Relaxed structures from a DFT study of these cases:
- W on Ga's site with added H near the interface of amorphous SiO2 on β-Ga2O3(-201)
- W on Ga's site near the interface of amorphous SiO2 on β-Ga2O3(-201)

They can include metastable forms and reference structures, such as a clean host or a free molecule. Learned potentials proposed many of the starting structures, and made any amorphous part.

A periodic cell (Ga59HO156Si33W, charge +2), relaxed in r2SCAN:
250
Lattice="10.5862 0 0 0.3246 10.5813 0 0 0 27.0751" pbc="T T T"
Ga 4.093 6.812 0.295
Ga 7.993 0.586 0.364
Ga 10.26 2.884 0.632
Ga 1.757 4.752 0.69
O 9.775 1.104 0.85
O 3.506 5.154 0.875
O 5.814 7.156 0.905
O 8.051 9.386 0.893
O 8.978 6.54 1.066
O 2.063 0.331 1.23
O 1.41 3.03 1.157
Ga 6.374 8.825 1.276
O 10.766 8.882 1.269
O 6.948 1.624 1.426
O 3.03 7.981 1.386
O 4.11 2.373 1.487
O 6.294 4.471 1.473
O 5.136 10.095 1.522
O 9.075 3.847 1.592
O 0.838 5.95 1.721
Ga 4.554 4.08 2.221
Ga 0.143 0.073 2.276
Ga 5.314 1.202 2.328
Ga 7.442 3.227 2.302
Ga 6.58 6.101 2.338
Ga 9.035 8.437 2.257
Ga 2.468 2.083 2.413
Ga 1.475 7.534 2.426
Ga 3.514 9.597 2.394
Ga 9.695 5.442 2.54
O 7.194 7.986 2.971
O 0.784 1.5 3.345
O 1.701 9.299 3.336
O 9.518 10.035 3.271
O 2.983 3.657 3.436
O 5.083 5.665 3.413
O 10.04 7.272 3.427
O 3.477 0.727 3.459
O 5.783 2.866 3.462
O 7.957 5.306 3.467
O 6.341 0.107 3.662
O 8.515 2.281 3.688
O 4.505 8.539 3.692
O 10.694 4.377 3.787
O 2.295 6.537 3.826
Ga 8.024 0.594 4.149
Ga 10.222 2.665 4.21
Ga 1.835 4.805 4.232
Ga 6.178 9.033 4.219
Ga 4.031 6.862 4.253
Ga 1.539 9.403 5.211
Ga 3.381 0.935 5.285
Ga 5.586 3.068 5.255
Ga 7.782 5.177 5.294
Ga 9.947 7.287 5.278
O 5.055 1.408 5.89
O 7.261 3.53 5.924
O 1.017 7.771 5.907
O 3.196 9.844 5.88
O 0.057 0.015 6.034
O 9.444 5.644 5.954
O 8.744 8.472 6.021
O 7.878 0.69 6.053
O 2.233 2.134 6.089
O 10.068 2.787 6.104
O 4.434 4.232 6.098
O 1.665 4.907 6.117
O 6.595 6.366 6.056
O 3.858 7.015 6.114
O 6.012 9.135 6.063
Ga 6.087 0.335 7.042
Ga 9.403 10.02 7.015
Ga 0.685 1.546 7.091
Ga 8.296 2.421 7.097
Ga 2.882 3.65 7.106
Ga 10.502 4.524 7.114
Ga 5.052 5.756 7.09
Ga 2.086 6.645 7.078
Ga 7.213 7.88 7.064
Ga 4.242 8.782 7.075
O 7.606 9.637 8.032
O 9.474 1.173 8.129
O 3.268 5.399 8.12
O 5.466 7.534 8.089
O 2.72 8.168 8.145
O 6.756 1.806 8.21
O 1.077 3.3 8.171
O 8.949 3.917 8.224
O 0.541 6.056 8.188
O 4.89 10.315 8.154
O 1.7 0.49 8.338
O 10.394 8.959 8.302
O 3.889 2.602 8.39
O 6.074 4.706 8.373
O 8.22 6.817 8.386
Ga 9.939 7.271 8.828
Ga 1.529 9.38 8.81
Ga 7.765 5.114 8.917
Ga 3.383 0.923 8.963
Ga 5.576 3.027 8.957
Ga 7.305 9.951 9.784
Ga 5.143 7.679 9.882
Ga 9.287 1.31 9.978
Ga 0.884 3.424 10.026
Ga 3.058 5.522 9.952
O 6.927 8.16 10.442
O 4.745 5.998 10.482
O 9.036 10.205 10.466
O 0.35 1.781 10.615
O 2.541 3.906 10.641
O 9.826 7.414 10.739
O 4.188 8.932 10.725
O 1.368 9.465 10.666
O 3.142 1.15 10.795
O 5.467 3.193 10.834
O 1.983 6.792 10.774
O 5.949 0.328 10.888
O 7.521 5.129 10.856
O 10.253 4.583 10.979
O 8.134 2.301 11.103
W 7.883 7.031 11.575
Ga 10.356 9.166 11.584
Ga 0.486 6.169 11.706
Ga 2.694 8.376 11.746
Ga 5.642 4.879 11.77
H 8.374 9.63 11.796
Ga 1.473 0.731 11.888
Ga 8.708 3.882 11.916
Ga 6.428 1.833 11.975
Ga 3.552 2.784 11.972
Ga 4.624 10.475 11.998
O 8.514 8.899 12.464
O 10.366 0.144 12.645
O 6.275 6.454 12.625
O 2.9 10.01 12.702
O 4.776 1.584 12.82
O 1.933 2.302 12.931
O 4.158 4.397 12.854
O 0.643 7.891 12.867
O 1.37 5.162 13.024
O 8.937 6.235 13.002
O 3.59 7.267 13.02
O 7.037 3.717 13.176
O 9.685 2.996 13.347
O 5.608 9.375 13.261
O 7.473 0.748 13.442
Ga 9.232 1.223 13.528
Ga 3.058 5.654 13.613
Ga 0.839 3.524 13.732
Ga 5.286 7.628 13.742
Ga 7.31 9.593 13.799
Si 8.416 6.698 14.541
Si 0.574 7.945 14.509
O 7.341 7.915 14.605
Si 7.014 3.933 14.83
O 0.924 9.448 14.956
O 1.628 6.866 15.068
O 9.759 7.392 15.135
O 7.84 5.316 15.167
O 0.72 4.193 15.434
O 4.81 7.23 15.436
O 9.371 0.598 15.489
O 7.681 2.615 15.532
O 5.524 4.061 15.472
O 3.125 5.17 15.62
Si 1.485 5.493 15.962
Si 0.587 10.523 16.105
O 1.232 1.213 16.289
Si 8.135 1.34 16.402
O 3.293 2.83 16.408
Si 4.205 4.153 16.395
O 6.96 0.304 16.798
Si 4.853 8.058 16.786
O 3.925 9.415 16.828
O 6.396 8.495 17.123
Si 2.189 2.075 17.32
O 0.933 5.931 17.378
O 0.468 9.665 17.44
O 8.957 1.736 17.706
O 4.487 4.637 17.91
O 4.254 7.198 18.033
Si 6.799 9.797 17.982
O 3.09 1.118 18.225
O 8.119 4.153 18.175
O 1.343 3.018 18.325
Si 3.845 10.163 18.285
O 9.145 6.443 18.709
Si 4.877 5.946 18.835
O 6.482 6.143 18.798
Si 10.765 6.301 18.773
O 5.415 10.177 18.784
Si 8.484 2.747 18.88
Si 0.997 9.271 18.942
O 8.043 9.544 18.984
Si 7.905 5.473 19.106
O 2.589 9.51 19.104
O 0.76 7.713 19.24
O 7.11 2.183 19.53
Si 0.663 3.489 19.745
O 0.565 5.103 19.767
O 9.76 2.854 19.852
O 10.562 10.142 19.855
O 4.305 5.909 20.34
Si 9.014 9.805 20.277
O 7.897 4.967 20.636
Si 6.928 1.562 21.037
O 8.069 0.437 21.115
O 1.461 3.068 21.054
O 5.454 0.933 21.227
O 9.123 8.549 21.291
O 3.302 10.317 21.723
Si 7.296 4.357 22.025
Si 4.392 5.608 21.958
O 7.324 2.739 22.062
Si 4.144 0.826 22.177
O 5.735 4.735 22.165
O 3.549 2.305 22.285
Si 2.345 3.354 22.38
O 3.032 4.815 22.362
O 0.892 8.805 22.535
Si 9.833 8.656 22.76
Si 2.166 9.797 22.829
O 4.521 6.9 22.929
O 8.27 4.922 23.169
O 1.189 0.597 23.328
O 9.273 10.005 23.484
O 9.327 7.346 23.567
O 4.64 0.444 23.663
O 1.428 3.122 23.723
O 3.078 9.201 24.019
Si 8.27 6.228 24.127
O 6.734 6.652 24.246
Si 0.892 1.744 24.402
Si 5.216 7.165 24.407
O 9.896 1.61 24.737
Si 4.415 9.893 24.66
O 5.502 8.732 24.774
Si 8.984 0.239 24.879
O 8.713 5.809 25.608
O 4.271 6.598 25.578
O 7.66 0.703 25.653
O 1.618 1.46 25.843
O 9.927 9.696 25.901
O 4.063 10.54 26.107
O 0.247 7.222 26.321
O 1.808 9.385 26.332
Si 2.24 0.195 26.662
O 10.706 4.626 26.717
Si 0.376 8.78 26.686
Si 9.787 6.04 26.763

A periodic cell (Ga59HO156Si33W, charge +3, net moment 1 μB), relaxed in r2SCAN:
250
Lattice="10.5862 0 0 0.3246 10.5813 0 0 0 27.0751" pbc="T T T"
Ga 4.105 6.804 0.284
Ga 8.007 0.584 0.354
Ga 10.277 2.882 0.611
Ga 1.769 4.752 0.676
O 9.786 1.105 0.848
O 3.517 5.154 0.886
O 5.824 7.151 0.897
O 8.067 9.385 0.888
O 8.992 6.537 1.062
O 2.073 0.336 1.225
O 1.418 3.037 1.166
Ga 6.389 8.821 1.24
O 10.779 8.88 1.263
O 6.969 1.62 1.427
O 3.046 7.978 1.381
O 4.126 2.375 1.481
O 6.311 4.472 1.47
O 5.154 10.092 1.511
O 9.1 3.838 1.596
O 0.856 5.942 1.724
Ga 4.571 4.08 2.213
Ga 9.048 8.434 2.247
Ga 0.157 0.074 2.263
Ga 5.33 1.2 2.311
Ga 7.46 3.227 2.29
Ga 6.596 6.103 2.329
Ga 2.483 2.083 2.403
Ga 1.486 7.536 2.409
Ga 3.527 9.598 2.372
Ga 9.714 5.439 2.526
O 7.207 7.984 2.961
O 0.802 1.494 3.348
O 1.714 9.298 3.325
O 9.535 10.033 3.269
O 3.496 0.726 3.447
O 3.003 3.649 3.445
O 5.104 5.665 3.417
O 10.055 7.273 3.424
O 5.801 2.867 3.454
O 7.977 5.308 3.461
O 6.35 0.118 3.666
O 8.524 2.289 3.7
O 4.508 8.55 3.692
O 10.699 4.39 3.805
O 2.3 6.544 3.827
Ga 8.04 0.594 4.134
Ga 10.24 2.666 4.19
Ga 1.851 4.807 4.215
Ga 4.04 6.867 4.228
Ga 6.19 9.035 4.19
Ga 5.611 3.064 5.241
Ga 1.552 9.4 5.191
Ga 3.407 0.935 5.265
Ga 7.811 5.172 5.278
Ga 9.973 7.282 5.267
O 5.073 1.414 5.896
O 7.278 3.535 5.934
O 1.035 7.774 5.918
O 3.203 9.851 5.873
O 0.08 0.006 6.04
O 9.453 5.658 5.984
O 8.776 8.467 6.033
O 6.035 9.136 6.047
O 7.899 0.685 6.052
O 2.268 2.119 6.106
O 10.103 2.783 6.096
O 4.464 4.223 6.104
O 1.694 4.901 6.115
O 6.632 6.359 6.066
O 3.873 7.014 6.102
Ga 6.109 0.333 7.029
Ga 7.231 7.895 7.042
Ga 4.255 8.79 7.034
Ga 9.43 10.015 7.012
Ga 0.714 1.53 7.083
Ga 8.331 2.413 7.072
Ga 2.913 3.642 7.099
Ga 10.541 4.51 7.091
Ga 5.077 5.754 7.06
Ga 2.11 6.643 7.068
O 7.622 9.638 8.04
O 9.508 1.185 8.12
O 3.295 5.398 8.123
O 5.481 7.534 8.06
O 4.903 10.31 8.139
O 6.795 1.799 8.222
O 1.119 3.291 8.175
O 8.984 3.918 8.207
O 0.562 6.045 8.184
O 2.758 8.159 8.166
O 10.413 8.947 8.316
O 1.711 0.476 8.362
O 3.921 2.609 8.413
O 6.092 4.726 8.384
O 8.181 6.889 8.452
Ga 7.8 5.132 8.832
Ga 9.948 7.254 8.788
Ga 1.546 9.363 8.837
Ga 3.404 0.922 8.947
Ga 5.618 3.034 8.942
Ga 5.012 7.695 9.786
Ga 7.376 10.05 9.776
Ga 3.086 5.5 9.947
Ga 9.325 1.345 9.963
Ga 0.95 3.392 10.02
O 9.081 10.243 10.434
O 4.769 6.015 10.499
O 0.386 1.768 10.633
O 6.733 8.311 10.613
O 2.598 3.891 10.665
O 9.753 7.245 10.721
O 4.112 8.956 10.68
O 1.295 9.424 10.699
O 5.926 0.41 10.807
O 3.133 1.165 10.795
O 5.578 3.272 10.828
O 7.781 5.244 10.799
O 2.009 6.781 10.757
O 10.357 4.526 11.006
O 8.18 2.332 11.117
H 6.282 8.758 11.402
Ga 10.232 9.248 11.59
Ga 0.545 6.133 11.691
W 7.956 6.995 11.676
Ga 2.643 8.39 11.749
Ga 5.597 4.88 11.808
Ga 1.454 0.732 11.919
Ga 6.455 1.864 11.937
Ga 8.794 3.897 11.938
Ga 4.587 10.544 11.919
Ga 3.521 2.806 12.034
O 8.596 8.645 12.423
O 6.322 6.511 12.549
O 10.361 0.151 12.688
O 2.92 10.021 12.709
O 4.795 1.609 12.793
O 0.63 7.873 12.839
O 4.155 4.432 12.9
O 5.755 9.29 12.947
O 1.928 2.299 12.972
O 1.408 5.157 13.043
O 8.925 6.005 13.047
O 3.617 7.276 12.994
O 6.99 3.775 13.164
O 7.495 0.708 13.381
O 9.687 3.005 13.395
Ga 9.234 1.237 13.571
Ga 7.441 9.539 13.629
Ga 3.054 5.702 13.691
Ga 5.262 7.698 13.747
Ga 0.845 3.539 13.773
Si 0.56 7.926 14.483
O 7.338 7.866 14.511
Si 8.412 6.621 14.565
Si 6.967 3.911 14.837
O 0.883 9.427 14.952
O 1.635 6.864 15.051
O 9.752 7.341 15.108
O 7.779 5.294 15.228
O 4.793 7.271 15.41
O 9.334 0.571 15.495
O 7.647 2.572 15.478
O 5.485 4.028 15.486
O 0.708 4.22 15.463
O 3.123 5.191 15.666
Si 1.479 5.514 15.996
Si 0.555 10.495 16.118
O 1.199 1.187 16.296
Si 8.103 1.33 16.41
O 3.241 2.825 16.395
Si 4.177 4.129 16.428
O 6.924 0.314 16.825
Si 4.84 8.061 16.796
O 3.903 9.407 16.833
O 6.387 8.495 17.102
Si 2.156 2.059 17.325
O 0.921 5.987 17.391
O 0.44 9.626 17.442
O 8.947 1.758 17.684
O 4.472 4.603 17.939
O 4.239 7.162 18.004
Si 6.779 9.787 17.994
O 3.084 1.115 18.215
O 8.112 4.157 18.173
O 1.317 3.008 18.325
Si 3.822 10.156 18.294
O 9.127 6.45 18.713
Si 4.864 5.93 18.844
O 6.466 6.138 18.787
Si 10.744 6.311 18.801
O 5.389 10.142 18.794
Si 8.474 2.75 18.88
Si 0.968 9.269 18.96
O 8.024 9.527 18.985
Si 7.89 5.474 19.11
O 2.56 9.512 19.103
O 0.737 7.716 19.288
O 7.102 2.175 19.517
Si 0.65 3.48 19.754
O 0.549 5.094 19.764
O 10.53 10.158 19.849
O 9.747 2.844 19.856
O 4.291 5.921 20.345
Si 8.988 9.801 20.285
O 7.879 4.966 20.635
Si 6.901 1.566 21.028
O 8.025 0.424 21.118
O 1.464 3.061 21.051
O 5.415 0.962 21.194
O 9.116 8.543 21.289
O 3.28 10.33 21.717
Si 7.28 4.356 22.027
Si 4.378 5.612 21.965
O 7.307 2.738 22.051
Si 4.129 0.83 22.174
O 5.72 4.736 22.164
O 3.532 2.304 22.332
Si 2.33 3.357 22.39
O 3.017 4.819 22.36
O 0.885 8.808 22.529
Si 9.829 8.651 22.759
Si 2.156 9.802 22.83
O 4.515 6.904 22.934
O 8.258 4.919 23.168
O 1.179 0.597 23.344
O 9.264 9.999 23.478
O 4.669 0.408 23.634
O 9.329 7.338 23.564
O 1.396 3.132 23.722
O 3.077 9.203 24.012
Si 8.266 6.226 24.123
O 6.734 6.661 24.244
Si 0.869 1.753 24.402
Si 5.211 7.158 24.413
O 9.873 1.614 24.732
Si 4.414 9.893 24.654
O 5.482 8.72 24.818
Si 8.974 0.235 24.871
O 8.714 5.806 25.604
O 4.269 6.564 25.574
O 7.649 0.688 25.651
O 1.586 1.478 25.854
O 9.933 9.7 25.895
O 4.056 10.578 26.084
O 0.256 7.222 26.315
O 1.816 9.391 26.33
Si 2.235 0.211 26.65
O 10.716 4.626 26.71
Si 0.384 8.782 26.674
Si 9.794 6.04 26.75

A periodic cell (Ga59HO156Si33W, charge +3, net moment 1 μB), relaxed in r2SCAN:
250
Lattice="10.5862 0 0 0.3246 10.5813 0 0 0 27.0751" pbc="T T T"
Ga 4.099 6.796 0.285
Ga 8 0.577 0.354
Ga 10.268 2.876 0.613
Ga 1.763 4.744 0.68
O 9.779 1.099 0.85
O 3.511 5.146 0.888
O 5.816 7.144 0.902
O 8.06 9.378 0.89
O 8.99 6.534 1.064
O 2.067 0.331 1.228
O 1.41 3.029 1.169
Ga 6.381 8.814 1.244
O 10.774 8.876 1.265
O 6.962 1.61 1.432
O 3.038 7.97 1.383
O 4.118 2.367 1.486
O 6.303 4.465 1.474
O 5.146 10.085 1.516
O 9.091 3.832 1.597
O 0.852 5.932 1.732
Ga 4.562 4.073 2.217
Ga 9.042 8.426 2.247
Ga 0.148 0.067 2.265
Ga 5.322 1.193 2.316
Ga 7.452 3.22 2.292
Ga 6.587 6.096 2.335
Ga 2.474 2.075 2.406
Ga 1.481 7.527 2.414
Ga 3.519 9.589 2.376
Ga 9.706 5.431 2.529
O 7.199 7.978 2.965
O 1.707 9.289 3.331
O 9.525 10.026 3.27
O 0.792 1.486 3.351
O 2.994 3.643 3.447
O 5.096 5.657 3.423
O 10.048 7.265 3.425
O 3.485 0.718 3.453
O 5.793 2.86 3.46
O 7.969 5.302 3.465
O 6.338 0.111 3.672
O 8.515 2.284 3.703
O 4.498 8.541 3.696
O 10.691 4.38 3.808
O 2.293 6.538 3.836
Ga 8.029 0.588 4.129
Ga 10.23 2.657 4.195
Ga 1.842 4.8 4.217
Ga 4.034 6.859 4.237
Ga 6.179 9.027 4.195
Ga 5.598 3.06 5.246
Ga 1.551 9.388 5.198
Ga 3.392 0.926 5.271
Ga 7.798 5.161 5.282
Ga 9.963 7.27 5.267
O 5.058 1.408 5.901
O 7.266 3.526 5.944
O 1.022 7.766 5.926
O 3.199 9.842 5.89
O 7.888 0.678 6.049
O 9.447 5.641 5.98
O 8.764 8.454 6.03
O 0.4 10.576 6.045
O 2.252 2.118 6.103
O 10.085 2.769 6.102
O 4.449 4.218 6.107
O 1.681 4.896 6.119
O 6.618 6.345 6.073
O 3.869 7.008 6.111
O 6.021 9.125 6.053
Ga 6.098 0.324 7.021
Ga 7.221 7.878 7.045
Ga 9.418 10.005 7.003
Ga 0.703 1.526 7.084
Ga 8.316 2.396 7.079
Ga 2.9 3.637 7.102
Ga 10.529 4.502 7.094
Ga 5.06 5.748 7.074
Ga 2.103 6.634 7.07
Ga 4.252 8.776 7.061
O 7.615 9.624 8.024
O 9.486 1.155 8.13
O 3.282 5.392 8.125
O 5.478 7.529 8.086
O 6.775 1.784 8.226
O 1.093 3.287 8.177
O 8.975 3.89 8.225
O 0.558 6.034 8.201
O 2.74 8.154 8.158
O 4.909 10.302 8.164
O 10.394 8.953 8.323
O 1.705 0.481 8.359
O 3.9 2.602 8.413
O 6.072 4.707 8.386
O 8.214 6.832 8.412
Ga 7.781 5.102 8.824
Ga 9.951 7.256 8.792
Ga 1.538 9.365 8.804
Ga 5.596 3.018 8.95
Ga 3.395 0.915 8.959
Ga 7.293 9.979 9.754
Ga 3.065 5.513 9.948
Ga 5.12 7.681 9.858
Ga 9.292 1.3 9.969
Ga 0.894 3.412 10.022
O 4.75 6.002 10.503
O 6.929 8.161 10.456
O 9.022 10.199 10.477
O 0.344 1.78 10.631
O 2.543 3.906 10.66
O 9.749 7.348 10.745
O 4.192 8.931 10.73
O 1.338 9.429 10.668
O 3.138 1.153 10.801
O 5.524 3.233 10.836
O 7.616 5.221 10.817
O 1.979 6.786 10.771
O 5.941 0.329 10.879
O 10.266 4.569 11.013
O 8.134 2.307 11.092
W 7.866 7.017 11.566
Ga 10.325 9.17 11.587
Ga 0.511 6.151 11.716
Ga 2.685 8.38 11.731
Ga 5.62 4.884 11.799
H 8.301 9.622 11.796
Ga 1.459 0.734 11.896
Ga 6.426 1.835 11.944
Ga 8.739 3.847 11.929
Ga 3.529 2.795 11.996
Ga 4.606 10.496 11.985
O 8.441 8.887 12.457
O 10.348 0.135 12.644
O 6.278 6.525 12.589
O 2.888 10.008 12.695
O 4.781 1.607 12.806
O 1.926 2.297 12.95
O 4.154 4.415 12.874
O 0.589 7.883 12.865
O 1.379 5.154 13.04
O 8.879 6.312 13.039
O 3.58 7.269 13.012
O 7.048 3.808 13.161
O 5.595 9.41 13.261
O 7.473 0.762 13.426
O 9.689 2.986 13.367
Ga 9.24 1.212 13.563
Ga 3.05 5.671 13.66
Ga 0.842 3.521 13.764
Ga 5.236 7.687 13.759
Ga 7.28 9.642 13.843
Si 0.557 7.958 14.515
Si 8.399 6.739 14.603
O 7.316 7.947 14.603
Si 7.011 3.964 14.837
O 0.918 9.462 14.946
O 1.609 6.866 15.054
O 7.831 5.347 15.199
O 9.745 7.429 15.174
O 4.799 7.233 15.436
O 9.364 0.605 15.486
O 7.675 2.627 15.503
O 5.516 4.08 15.461
O 0.708 4.207 15.453
O 3.116 5.188 15.634
Si 1.473 5.507 15.982
Si 0.588 10.529 16.112
O 1.225 1.226 16.282
Si 8.124 1.358 16.399
O 3.285 2.841 16.392
Si 4.202 4.16 16.403
O 6.953 0.307 16.768
Si 4.844 8.061 16.797
O 3.915 9.415 16.826
O 6.391 8.501 17.109
Si 2.187 2.087 17.316
O 0.924 5.964 17.387
O 0.471 9.662 17.436
O 8.949 1.756 17.694
O 4.49 4.638 17.913
O 4.249 7.193 18.034
Si 6.797 9.803 17.972
O 3.095 1.129 18.208
O 8.12 4.165 18.174
O 1.344 3.032 18.318
Si 3.841 10.172 18.283
O 9.141 6.454 18.722
Si 4.876 5.947 18.847
O 6.48 6.151 18.797
Si 10.76 6.316 18.796
O 5.414 10.183 18.771
Si 8.483 2.76 18.884
Si 0.993 9.283 18.951
O 8.047 9.555 18.962
Si 7.901 5.481 19.115
O 2.584 9.527 19.102
O 0.758 7.727 19.257
O 7.11 2.188 19.521
Si 0.669 3.493 19.749
O 9.765 2.857 19.847
O 0.569 5.108 19.771
O 10.55 10.162 19.846
O 4.301 5.911 20.346
Si 9.004 9.811 20.272
O 7.888 4.964 20.638
Si 6.911 1.567 21.029
O 1.478 3.062 21.046
O 8.041 0.431 21.109
O 5.428 0.957 21.201
O 9.123 8.55 21.276
O 3.288 10.327 21.721
Si 7.288 4.354 22.03
Si 4.385 5.607 21.967
O 7.317 2.736 22.056
Si 4.138 0.825 22.178
O 5.728 4.734 22.169
O 3.539 2.299 22.335
Si 2.338 3.353 22.39
O 3.025 4.815 22.365
O 0.888 8.808 22.526
Si 9.83 8.654 22.75
Si 2.16 9.8 22.831
O 4.518 6.901 22.935
O 8.265 4.918 23.171
O 1.182 0.594 23.344
O 9.265 10 23.475
O 4.673 0.403 23.64
O 9.327 7.342 23.555
O 1.4 3.128 23.719
O 3.077 9.2 24.015
Si 8.269 6.229 24.12
O 6.736 6.66 24.243
Si 0.872 1.749 24.402
Si 5.212 7.154 24.415
O 9.876 1.609 24.735
Si 4.414 9.889 24.659
O 5.48 8.715 24.825
Si 8.975 0.231 24.87
O 8.716 5.813 25.603
O 4.271 6.556 25.576
O 7.65 0.685 25.65
O 1.588 1.476 25.855
O 9.929 9.691 25.894
O 4.054 10.574 26.089
O 0.26 7.217 26.322
O 1.813 9.389 26.332
Si 2.234 0.209 26.653
O 10.71 4.621 26.714
Si 0.382 8.779 26.677
Si 9.793 6.038 26.753
